Computed values

Calculations on Ni impurity at the coincidence-matched Rh(111)/Ta(110) (bcc) heterointerface (one solute atom per 0.75 nm², matched at 6:5 surface cells, rotated by 19.5°, Ta strained by -0.4% and -2.4%) with RPBE (remark: the same calculation in r2SCAN missed its lab check; an idealized interface, with no sites tried inside the Ta; the conductor would break within itself first) yield a Rice-Wang change in the work of separation per solute atom (negative if embrittling) (solute on the Rh fracture surface) of 0.01 eV.